Simulation summary

V4Cd5O12 (C2/c) by DFT (r2SCAN) → magnetic moment 0.29 μ_B/atom
HfTaV2O8 (C2/m) by DFT (r2SCAN) → magnetic moment 0.25 μ_B/atom
WIr2Co (Ama2) by hybrid DFT (HSE06) → magnetic moment 0.41 μ_B/atom
rock-salt TbTe, +2% (110) biaxial strain by hybrid DFT (HSE06) → magnetic moment 3.12 μ_B/atom
MoSnS2Te2 (P-3m1), in the ZrSnS2Te2 lattice by r2SCAN+rVV10 → magnetic moment 0.36 μ_B/atom
Zr2MnS4 (Fd-3m), ferromagnetic (001) sheets with alternating magnetization by DFT (r2SCAN) → magnetic moment 0.00 μ_B/atom
Mg3HfTi2Pt6 (Cmmm) by r2SCAN+rVV10 → magnetic moment 0.13 μ_B/atom
Fe2Mn3Pt2Ni (Pmm2), +3% (001) biaxial strain by DFT (PBEsol) → magnetic moment 1.60 μ_B/atom
CrSI (Pmmn) by DFT (LDA) → magnetic moment 1.00 μ_B/atom
Rh2CoPb (I4/mmm), +1.5% shear strain between [001] and [100] by DFT (PBEsol) → magnetic moment 0.56 μ_B/atom
ScHfIrCo (F-43m), -1% (110) biaxial strain by vdW-DF → magnetic moment 0.19 μ_B/atom
Ba2VO3H (Immm), P = 6 GPa by DFT (PBEsol) (remark: doubtful: it relaxed to a cell whose proportions differ from the given one's by over 8%) → magnetic moment 0.00 μ_B/atom